[r2SCAN+SOC] ULa3As4 (space group Pm-3m, cubic): average DOS within approximately ±0.4 eV of the Fermi level = 0.797 states/eV per atom